{"compound": "Pt2Pd2Sn", "system": "(100) film, about 9 Å thick ({100} on the underlying tetragonal axes), with Co for the outermost Pd", "method": "BEEF-vdW", "magnetic moment per atom [μB/atom]": 0.3}
{"compound": "Al2Ir3Mn", "space_group": "P4/mmm, tetragonal", "method": "LAK", "density of states N(E) averaged over approximately E_F ± 0.4 eV [states/eV per atom]": 0.277, "maximum atom-resolved spin moment [μ_B]": 3.963}
{"compound": "CuCa2S3", "space_group": "C2/m, monoclinic", "method": "DFT (r2SCAN)", "volume [Å3/atom]": 21}
{"compound": "AgPd9Mn2", "space_group": "P4/mmm, tetragonal", "method": "DFT (r2SCAN)", "density of states N(E) averaged over approximately E_F ± 0.4 eV [states/eV per atom]": 0.732, "spin polarization near E_F [%]": -21.20, "maximum atom-resolved spin moment [μ_B]": 4.279}
{"compound": "Sn2Pb4S3Se3", "space_group": "P1, triclinic", "system": "Pb-site Ga (site 4 of 4), site fraction 1/8", "method": "hybrid DFT (HSE06)", "computed energy of the lowest unoccupied state relative to the highest occupied state [eV]": 0.000}
{"compound": "BiTeS", "space_group": "C2/m", "system": "(110) surface, 12.3 Å film", "method": "DFT (r2SCAN)", "work function φ [eV]": 4.4}
{"compound": "SnCdNa2S4", "space_group": "I-4, tetragonal", "method": "r²SCAN0", "computed widest gap in the density of states around E_F [eV]": 4.046, "computed energy of the lowest unoccupied state relative to the highest occupied state [eV]": 4.046}
{"compound": "LaH2Cl", "system": "neutral missing H atom (6-fold site) in a sheet, 72-atom supercell", "method": "DFT (PBEsol)", "electron affinity χ [eV]": 4.0}
{"compound": "Ga2Ti2O7", "space_group": "P21/c", "method": "DFT (r2SCAN)", "E_f [eV atom⁻¹]": -2.7}
{"compound": "Cd3ZnS2Te2", "space_group": "P3m1", "method": "MACE-MPA-0+D3(BJ) (machine-learned potential)", "volume [Å3/atom]": 28}
{"compound": "In3Pd2Sc3", "space_group": "P-62m, hexagonal", "system": "In-site Zn, site fraction 1/9", "method": "DFT (PBEsol)", "energy of substitution [eV]": 0.5}
{"compound": "Cu2Pt3Co", "space_group": "Pmm2, orthorhombic", "system": "(110) surface plane, 6.5 Å thick", "method": "hybrid DFT (HSE06)", "computed band gap E_g [eV]": 0.0}